Computed values

At the DD-r2SCAN level, Mg on Si's site next to P on C's site in 4H-SiC [P63mc] (in its lowest form at each charge) (remark: not checked against measurements) shows a (-/0) acceptor level above the valence band of 1.08 eV, a shift per unit pressure of the (0/-1) defect level measured from the valence band edge, ET − EV of 3 meV/GPa and a ∂(E_CBM − ε(0/-1))/∂P of 0 meV/GPa.

At the HSE06 hybrid DFT level, a defect pair of aluminum-site yttrium and interstitial nitrogen in w-AlN (lowest formation energy configuration for each q) (remark: not checked against measurements) shows a (0/+) donor level above the valence band of 1.81 eV, a shift per unit pressure of the (+1/0) defect level measured from the valence band edge, ET − EV of -6 meV/GPa and a ∂(E_CBM − ε(+1/0))/∂P of 50 meV/GPa.

According to r2SCAN meta-GGA, a defect pair of gallium-site beryllium and a missing arsenic atom in ZB GaAs (μ_tot(q = 0) = 0 μB, μ_tot(q = -1) = 1 μB, q = 0 in a metastable atomic configuration) (remark: one charge is never the lowest (negative U); this method missed its lab check) has a (-/0) acceptor level above the valence band of 0.83 eV and a (-/0) acceptor level below the conduction band of 0.13 eV.

At the r2SCAN with HSE06 band edges + a polaron self-interaction correction level, magnesium-site scandium in Zn₃MgSe₄ [#215] (alloy with ordered site occupancies) (remark: less sure for a partly filled d or f shell; the host's gap may be too narrow; this method missed its lab check) shows a (0/+) donor level above the valence band of 2.42 eV and a (0/+) donor level below the conduction band of 0.22 eV.

According to DD-RSH-CAM, Ta on Al's site in luzonite Ga3AlAs4 [P-43m] (an ordered alloy) (remark: spin-orbit coupling matters here, and is left out; less sure for a partly filled d or f shell; a charge may not be stable) has a (+/2+) double donor level above the valence band of 0.27 eV and a (+/2+) double donor level below the conduction band of 1.62 eV.

At the HSE06 hybrid DFT level, Zr on Si's site next to Zr on Si's site in alpha-quartz SiO2 [P3221] (net spin 0 μB at charge 0 and 1 μB at charge -1, in a metastable form at charge -1) (remark: the same atoms are lower as another defect; the pair isn't bound at some charges) shows a (-/0) acceptor level above the valence band of 7.53 eV and a (-/0) acceptor level below the conduction band of 0.29 eV.

According to r2SCAN meta-GGA, In on Hf's site next to Lu on Hf's site in monoclinic HfO2 [P21/c] (net spin 0 μB at charge 0 and 1 μB at charge -1) (remark: one charge is never the lowest (negative U); this method missed its lab check) has a (-/0) acceptor level above the valence band of 0.59 eV and a (-/0) acceptor level below the conduction band of 4.00 eV.

According to r2SCAN+rVV10 with HSE06 band edges, selenium-site fluorine in Ge₄SeS₃ [#2] (alloy with ordered site occupancies) (remark: this method missed its lab check) has a (-/+) transition level above the valence band of 0.95 eV and a (-/+) transition level below the conduction band of 0.67 eV.

According to HSE06 hybrid DFT, Ca on Al's site next to Ge on Al's site in alpha-Al2O3 [R-3c] (in its lowest form at each charge) (remark: not checked against measurements) has a (+/2+) double donor level above the valence band of 0.37 eV, a shift per unit pressure of the (+2/+1) defect level measured from the valence band edge, ET − EV of -9 meV/GPa and a ∂(E_CBM − ε(+2/+1))/∂P of 60 meV/GPa.

At the HSE06 hybrid DFT level, Au on Si's site next to Sn on Si's site in diamond cubic Si [Fd-3m] (net spin 1 μB at charge 0 and 0 μB at charge -1) shows a (-/0) acceptor level above the valence band of 0.76 eV and a (-/0) acceptor level below the conduction band of 0.38 eV.

At the HSE06 hybrid DFT level, Cd on Zr's site in HfZrO4 [P21] (an ordered alloy) (remark: the host's gap may be too narrow) shows a (2-/0) transition level above the valence band of 1.20 eV and a (2-/0) transition level below the conduction band of 4.54 eV.